When bis(ethylcyclopentadienyl)ruthenium adsorbed on a full inhibitor layer of butanoic acid (bound by nPrCOOH → C4H7O2* + ½ H2; 5.6 per nm²) on TiN(100) (clean surface) (A = 1.78 nm² per cell) is calculated with r2SCAN+rVV10, the shortest C–H distance between the molecule and an inhibitor (C in the molecule, H in the inhibitor) is 2.65 angstrom, the precursor Ru height above the top non-hydrogen atom of the undisturbed layer is 2.9 angstrom and the net Bader charge of the adsorbed molecule is 0.01 e.